First-principles data

When an As_O center in monoclinic hafnium oxide (P21/c) (3-fold Hf-coordinated O site, mean distance 2.08 Å, total magnetic moment 1 μB for q = 0 and 0 μB for q = -1) is calculated with DFT (r2SCAN) (remark: one charge is never the lowest (negative U); such values missed their lab check), the 0 K emission peak width (FWHM) for capture of a CBM electron by the 0 charge state is 0.48 eV.

We ran HISS on a Cl_i center in diamond cubic silicon (total magnetic moment 0 μB for q = +1 and 1 μB for q = 0) (remark: depends on the cell's size; such values missed their lab check) and found that its luminescence band width at 0 K for capture of a hole by the defect with charge 0 is 0.07 eV.

We ran hybrid DFT (HSE06) on a vacancy of O in α-quartz SiO2 (P3221) (net spin 1 μB at charge +1 and 0 μB at charge 0, in a metastable form at charge 0) (remark: one charge is never the lowest (negative U); such values missed their lab check) and found that its 0 K emission peak width (FWHM) for capture of a CBM electron by the +1 charge state is 0.69 eV and its luminescence band width at 0 K for capture of a hole by the defect with charge 0 is 0.72 eV.

We ran DD-r²SCAN on interstitial H in diamond-cubic Ge (Fd-3m) (net spin 0 μB at charge +1 and 1 μB at charge 0) (remark: one charge is never the lowest (negative U); depends on the cell's size; such values missed their lab check) and found that its 0 K emission peak width (FWHM) for capture of a CBM electron by the +1 charge state is 0.03 eV and its luminescence band width at 0 K for capture of a hole by the defect with charge 0 is 0.05 eV.

We ran DD-r²SCAN on a B_i center in 4H-silicon carbide (total magnetic moment 1 μB for q = 0 and 0 μB for q = -1) (remark: one charge is never the lowest (negative U); such values missed their lab check) and found that its luminescence band width at 0 K for capture of a hole by the defect with charge -1 is 0.40 eV.

We ran DD-r²SCAN on a Pd_Zn center in B4 zinc oxide (total magnetic moment 3 μB for q = +1 and 2 μB for q = 0) (remark: such values missed their lab check) and found that its 0 K emission peak width (FWHM) for capture of a CBM electron by the +1 charge state is 0.41 eV and its luminescence band width at 0 K for capture of a hole by the defect with charge 0 is 0.39 eV.

When a Se_N center in beta-silicon nitride (3-fold Si-coordinated N site, mean distance 1.73 Å, total magnetic moment 1 μB for q = 0 and 0 μB for q = -1) is calculated with DD-r²SCAN (remark: one charge is never the lowest (negative U); such values missed their lab check), the 0 K emission peak width (FWHM) for capture of a CBM electron by the 0 charge state is 0.66 eV and the luminescence band width at 0 K for capture of a hole by the defect with charge -1 is 0.63 eV.

When a Pt_Si center in zincblende SiGe (ordered alloy, total magnetic moment 1 μB for q = +1 and 2 μB for q = 0) is calculated with HISS (remark: the same atoms are lower as another defect; the spin is unsure; such values missed their lab check), the 0 K emission peak width (FWHM) for capture of a CBM electron by the +1 charge state is 0.09 eV and the luminescence band width at 0 K for capture of a hole by the defect with charge 0 is 0.10 eV.

We ran HISS on W on Ga's site in zinc-blende GaP (F-43m) (net spin 2 μB at charge +1 and 1 μB at charge 0) (remark: such values missed their lab check) and found that its 0 K emission peak width (FWHM) for capture of a CBM electron by the +1 charge state is 0.13 eV and its luminescence band width at 0 K for capture of a hole by the defect with charge 0 is 0.13 eV.

When interstitial N in β-Ga2O3 (C2/m) (net spin 2 μB at charge +1 and 1 μB at charge 0, in a metastable form at charge +1) is calculated with HISS (remark: the host also self-traps holes; such values missed their lab check), the luminescence band width at 0 K for capture of a hole by the defect with charge 0 is 0.61 eV.

We ran DFT (r2SCAN) on a Pt_Hf center in monoclinic HZO (HfZrO4) (Pc) (total magnetic moment 0 μB for q = 0 and 1 μB for q = -1) (remark: the host also self-traps holes; such values missed their lab check) and found that its luminescence band width at 0 K for capture of a hole by the defect with charge -1 is 0.46 eV.

When a N_Ga center in wurtzite gallium nitride (P63mc) (total spin moment of 0 μB in the +2 charge state and 1 μB in the +1 charge state, with a metastable structure in the +1 charge state) is calculated with HISS (remark: a lower electronic state was found; such values missed their lab check), the 0 K emission peak width (FWHM) for capture of a CBM electron by the +2 charge state is 0.42 eV.